First-principles data

PdTeSe (#11); r2SCAN meta-GGA; smallest separation between any palladium atom and another atom 2.571 Å